Calculated properties

According to r²SCAN, NbCoAl (Pnma) has a theoretical band gap Eg of 0.0 eV. According to r²SCAN, a (101̄0) slab of MnAl₅ (P6̄2m) (film thickness 4.0 Å) has a surface energy of 1.1 J m⁻². According to r2SCAN+SOC, Pb-site In (9-fold site) in Sr₅Pb₃F (Fmmm) (1 out of 12) (remark: doubtful: it includes the strain energy of another functional's geometry) has a substitutional energy of 0.7 eV. At the PET-OMat-S (machine-learned potential) level, Pd₈AuIn₂ (Immm) shows an E_f of -0.3 eV/atom.